Task: estimate the LAK on r²SCAN geometries result for a Ga atom (bonded to 4 O; 3.79 Å from the defect) at an O vacancy holding two H (charge +2; as one H on metal and a hydroxyl; the missing O was bonded to 2 Ga and 1 Zn; nearest metals Ga at 1.9 Å, Ga at 1.9 Å, Zn at 2.6 Å, In at 3.6 Å and Ga at 3.8 Å) in low-density a-InGaZnO4 model with ρ = 5.24 g·cm⁻³ (remark: such values missed their lab check; a learned potential made the glass).
Answer: gallium-71 quadrupolar coupling C_Q -17.0 MHz

Task: estimate the optB88-vdW//rev-vdW-DF2 result for the reaction Ru(MeCp)2(g) + 12 NH3(g) → Ru(s) + 12 HCN(g) + 19 H2(g) (remark: this method missed its lab check, putting depositions too far uphill).
Answer: reaction energy (electronic) 24.28 eV, ΔG_rxn (200 °C, each gas at 1 bar) 8.28 eV, ΔG_rxn (300 °C, each gas at 1 bar) 5.86 eV and ΔG_rxn (400 °C, each gas at 1 bar) 3.39 eV

Q: What does r²SCAN+rVV10 give for a surface Si atom (bonded to 3 Si, and to B of the adsorbate; 0.1 Å below the adsorbate-free surface's top heavy atom) beside intact adsorbed BMe3 on bare Si(100) in the p(2×2) buckled-dimer reconstruction (adsorbate coverage of 0.85 per nm²) (remark: at best metastable, as a reacted form is lower)?
A: The internuclear distance of the silicon-silicon bond is 2.37 Å and the surface–adsorbate Si–B bond length is 2.15 Å.

Task: estimate the transition-state theory with Eckart tunneling on r²SCAN-D4//ωB97X-D3(BJ) (ωB97X-V for some structures) result for the gas-phase silylation MoO2(acac)2 + SiH4 → MoO2(SiH3)(acac) + Hacac (Hacac: acetylacetone (enol), acac: acetylacetonate) (remark: not checked against measurements).
Answer: log10 k at 100 °C (high-pressure limit, k in cm³ molecule⁻¹ s⁻¹) -38.9, log10 k at 200 °C (high-pressure limit, k in cm³ molecule⁻¹ s⁻¹) -33.6, log10 k at 300 °C (high-pressure limit, k in cm³ molecule⁻¹ s⁻¹) -30.0 and log10 k at 400 °C (high-pressure limit, k in cm³ molecule⁻¹ s⁻¹) -27.5

Q: What does HSE06 give for substitutional H at the O site in orthorhombic Hf0.5Zr0.5O2 between TiN(111) electrodes with an excess of 5.6 O per nm² (d = 1.9 Å from the electrode's outermost plane, interface 1, 2 Hf + 3 Ti coordination, 6.3×10¹³ cm^-2) (remark: one site in one model; run without spin)?
A: The ΔN_Bader of the electrode due to the defect (positive for electrons gained) is 0.20 and the Bader charge of the H atom is -0.69 e.

Task: estimate the PBEsol result for the (011) twin boundary of MnP-structure NiSi doped with B on an interstitial site (solute concentration at the boundary of 1 atom/0.66 nm²) (remark: not checked against measurements).
Answer: ground-state-site segregation energy from an interstitial site in bulk NiSi (negative if energetically favourable) -0.37 eV

Task: estimate the RPBE//rev-vdW-DF2 result for SiClI2 on the Si-terminated (10-12) surface of TaSi2 (remark: the same calculation in rev-vdW-DF2 missed its lab check).
Answer: E_form using HCl, SiH4, HI and H2 gases as references -2.17 eV

Q: What does PBE0-D3(BJ)//ωB97X-D3(BJ) give for the gas-phase dissociation IrCp(C2H4) → Ir(C2H4) + Cp (remark: not checked against measurements)?
A: The energy required to break the bond at T = 0 K is 3.89 eV.